Simulation summary

crystal  space group  functional  remark  formation energy per atom [eV atom⁻¹]
NbPtSSe3  P3m1  PBE+D3(BJ)  -  -0.62
ZrSi₅N₈  Pm, No. 6  PET-OMat-S (machine-learned potential)  -  -1.08
thallium lead iodide  Pm-3m, No. 221  r2SCAN  doubtful: it includes the strain energy of another functional's geometry  -0.75
WMoSSe₃  P3m1, No. 156  rev-vdW-DF2  -  -0.70
FeSnF4  Cmmm  r2SCAN  doubtful: it includes the strain energy of another functional's geometry  -2.30
Cd₅SeTe₄  Imm2, No. 44  PBEsol  -  -0.41
Ti3Pt3GeSi2  P-62m  PBEsol  -  -0.95
RuPtNi₂Al₄  R-3m, No. 166  r2SCAN  doubtful: it includes the strain energy of another functional's geometry  -0.79